{"formula": "rhombohedral Ba2N", "sg": "#166", "case": "(11-20) surface, 9.9 Å slab", "xc": "LDA", "density of states within about 0.2 eV of the Fermi level [states/eV per atom]": 0.455}
{"formula": "Zn2In3", "case": "film with its surfaces parallel to the (100) planes, film thickness ~11 Å", "xc": "LDA", "density of states within about 0.2 eV of the Fermi level [states/eV per atom]": 0.449}
{"formula": "AuZn", "sg": "P213", "case": "(001) surface, 5.0 Å film", "xc": "r²SCAN", "remark": "doubtful", "density of states within about 0.2 eV of the Fermi level [states/eV per atom]": 0.364}
{"formula": "tetragonal Pt4Pd5Ge4", "sg": "#87", "case": "(101) surface, 7.4 Å slab", "xc": "HSE", "density of states within about 0.2 eV of the Fermi level [states/eV per atom]": 0.321}